DFT results

Compound  System  Theory  Remark  Quadrupole coupling C_Q of ⁶⁷Zn [MHz]
In-Zn-O in the amorphous phase (In:Zn at. ratio 1:1)  Zn atom (bonded to 4 O; 3.99 Å from the defect) at interstitial H (charge -1; as a hydroxyl; nearest metals Zn at 2.4 Å, Zn at 2.5 Å, Zn at 2.6 Å, Zn at 2.8 Å and In at 3.3 Å)  HSE06 on r2SCAN geometries  such values missed their lab check; a learned potential made the glass; it may ionize in a larger cell; metals trap two of the electrons, and in HSE06 such forms are almost never as stable as charge +1  36.8